Computed values

| Formula | Symmetry | Method | Frequency of the lowest Γ-point optical mode (negative values denote imaginary frequencies) [cm⁻¹] |
|---|---|---|---|
| InAlPSb | Pmm2 | r²SCAN | 36.01 |